Relaxed structures from a DFT study of a single Ag adatom on monolayer WSe2 under 1.5% of biaxial tension

They can include metastable forms and reference structures, such as a clean host or a free molecule. Learned potentials proposed many of the starting structures, and made any amorphous part.

A clean slab (32 Se and 16 W atoms), relaxed in r2SCAN+rVV10:
48
Lattice="13.3956 0 0 6.6978 11.6009 0 0 0 18.8" pbc="T T F"
Se 1.674 0.967 2.017
Se 5.023 0.967 2.017
Se 8.372 0.967 2.017
Se 11.721 0.967 2.017
Se 3.349 3.867 2.017
Se 6.698 3.867 2.017
Se 10.047 3.867 2.017
Se 13.396 3.867 2.017
Se 5.023 6.767 2.017
Se 8.372 6.767 2.017
Se 11.721 6.767 2.017
Se 15.07 6.767 2.017
Se 6.698 9.667 2.017
Se 10.047 9.667 2.017
Se 13.396 9.667 2.017
Se 16.745 9.667 2.017
W 0 0 3.665
W 3.349 0 3.665
W 6.698 0 3.665
W 10.047 0 3.665
W 1.674 2.9 3.665
W 5.023 2.9 3.665
W 8.372 2.9 3.665
W 11.721 2.9 3.665
W 3.349 5.8 3.665
W 6.698 5.8 3.665
W 10.047 5.8 3.665
W 13.396 5.8 3.665
W 5.023 8.701 3.665
W 8.372 8.701 3.665
W 11.721 8.701 3.665
W 15.07 8.701 3.665
Se 1.674 0.967 5.312
Se 5.023 0.967 5.312
Se 8.372 0.967 5.312
Se 11.721 0.967 5.312
Se 3.349 3.867 5.312
Se 6.698 3.867 5.312
Se 10.047 3.867 5.312
Se 13.396 3.867 5.312
Se 5.023 6.767 5.312
Se 8.372 6.767 5.312
Se 11.721 6.767 5.312
Se 15.07 6.767 5.312
Se 6.698 9.667 5.312
Se 10.047 9.667 5.312
Se 13.396 9.667 5.312
Se 16.745 9.667 5.312

A clean slab (32 Se and 16 W atoms), relaxed in rev-vdW-DF2:
48
Lattice="13.4163 0 0 6.7082 11.6189 0 0 0 18.8291" pbc="T T F"
Se 1.677 0.968 2.007
Se 5.031 0.968 2.007
Se 8.385 0.968 2.007
Se 11.739 0.968 2.007
Se 3.354 3.873 2.007
Se 6.708 3.873 2.007
Se 10.062 3.873 2.007
Se 13.416 3.873 2.007
Se 5.031 6.778 2.007
Se 8.385 6.778 2.007
Se 11.739 6.778 2.007
Se 15.093 6.778 2.007
Se 6.708 9.682 2.007
Se 10.062 9.682 2.007
Se 13.416 9.682 2.007
Se 16.77 9.682 2.007
W 0 0 3.67
W 3.354 0 3.67
W 6.708 0 3.67
W 10.062 0 3.67
W 1.677 2.905 3.67
W 5.031 2.905 3.67
W 8.385 2.905 3.67
W 11.739 2.905 3.67
W 3.354 5.809 3.67
W 6.708 5.809 3.67
W 10.062 5.809 3.67
W 13.416 5.809 3.67
W 5.031 8.714 3.67
W 8.385 8.714 3.67
W 11.739 8.714 3.67
W 15.093 8.714 3.67
Se 1.677 0.968 5.333
Se 5.031 0.968 5.333
Se 8.385 0.968 5.333
Se 11.739 0.968 5.333
Se 3.354 3.873 5.333
Se 6.708 3.873 5.333
Se 10.062 3.873 5.333
Se 13.416 3.873 5.333
Se 5.031 6.778 5.333
Se 8.385 6.778 5.333
Se 11.739 6.778 5.333
Se 15.093 6.778 5.333
Se 6.708 9.682 5.333
Se 10.062 9.682 5.333
Se 13.416 9.682 5.333
Se 16.77 9.682 5.333

A clean slab (32 Se and 16 W atoms), relaxed in PBEsol:
48
Lattice="13.279 0 0 6.6395 11.5 0 0 0 18.6364" pbc="T T F"
Se 1.66 0.958 1.979
Se 4.98 0.958 1.979
Se 8.299 0.958 1.979
Se 11.619 0.958 1.979
Se 3.32 3.833 1.979
Se 6.639 3.833 1.979
Se 9.959 3.833 1.979
Se 13.279 3.833 1.979
Se 4.98 6.708 1.979
Se 8.299 6.708 1.979
Se 11.619 6.708 1.979
Se 14.939 6.708 1.979
Se 6.64 9.583 1.979
Se 9.959 9.583 1.979
Se 13.279 9.583 1.979
Se 16.599 9.583 1.979
W 0 0 3.633
W 3.32 0 3.633
W 6.639 0 3.633
W 9.959 0 3.633
W 1.66 2.875 3.633
W 4.98 2.875 3.633
W 8.299 2.875 3.633
W 11.619 2.875 3.633
W 3.32 5.75 3.633
W 6.639 5.75 3.633
W 9.959 5.75 3.633
W 13.279 5.75 3.633
W 4.98 8.625 3.633
W 8.299 8.625 3.633
W 11.619 8.625 3.633
W 14.939 8.625 3.633
Se 1.66 0.958 5.287
Se 4.98 0.958 5.287
Se 8.299 0.958 5.287
Se 11.619 0.958 5.287
Se 3.32 3.833 5.287
Se 6.639 3.833 5.287
Se 9.959 3.833 5.287
Se 13.279 3.833 5.287
Se 4.98 6.708 5.287
Se 8.299 6.708 5.287
Se 11.619 6.708 5.287
Se 14.939 6.708 5.287
Se 6.64 9.583 5.287
Se 9.959 9.583 5.287
Se 13.279 9.583 5.287
Se 16.599 9.583 5.287
